Calculated properties

Calculations on AuPdLaCa(110) surface (space group #216) (12.7 Å film) with r2SCAN+SOC yield a calculated bandgap energy of 0.0 eV.